Calculated properties

Calculations on Hf2Zr2O (P4/mmm) with r²SCAN yield an a-axis length of 4.560 Å and a cell parameter along the c axis of 4.443 Å. With r²SCAN, we obtain for Ag12Zn3Al (P4/mmm) an a-axis length of 4.072 Å and a cell parameter along the c axis of 15.94 Å.